First-principles data

Within transition-state theory on rev-vdW-DF2//r²SCAN+rVV10, the reaction O-H* + InMe3 → O-InMe2* + CH4 (InMe3 = trimethylindium) at a full inhibitor layer of (dimethylamino)trimethylsilane (bound by SiMe3(NMe2) + H* → SiC3H9* + C2H7N; 2.8 per nm²), less one molecule per cell, on amorphous SiO2 film surface with an areal OH density of 4.1/nm² (1.45 nm² surface unit cell, gas-phase pressure of 10 Pa) (remark: not checked against measurements; one patch of a glass that a learned potential made; the slab has a lower form; with estimated vibrations) is found to have a Arrhenius activation energy of the reaction from the adsorbed state (250 °C) of 0.72 eV, a log10 of the rate constant of the reaction from the adsorbed state in s⁻¹ (250 °C) of 6.2, a log10 of the reverse rate constant in s⁻¹ (250 °C) of -5.7, a Arrhenius activation energy of desorption of the gaseous product (250 °C) of 0.11 eV, a log10 of the rate constant of desorption of the gaseous product in s⁻¹ (250 °C) of 12.2 and a log10 of the reaction probability per collision (250 °C) of -8.0.